TaSiC2 (space group P-4m2); MACE-MPA-0 (machine-learned potential) (remark: doubtful: the cell and its end members may not have kept one structure); alloy formation enthalpy from the F4̄3m parent compounds SiC and TaC 286.8 meV per atom